Calculated properties

formula, space group, case, functional, remark, conduction-band effective mass [m₀]
CsRbK4O2Cl2, P4/m, -, r2SCAN, -, 0.42
CuGeO3, C2/m, -, LDA, not the ground state, 1.78
Ga4Se3S, C2/m, "sheet, 2-layer stack", HSE06+D3(BJ), -, 0.28
BaTiV2O8, P-3m1, -, r2SCAN, -, 1.09
CdZnSe2, Pmn21, -, HSE06, -, 0.12
WMoS3Se, Pmn21, "sheet, 3-layer stack", rVV10, doubtful, 0.45
Cd4ZnSTe4, Imm2, -, vdW-DF3-opt1, -, 0.06
Cs2BaCdHgS4, Cm, -, MGGAC, -, 0.39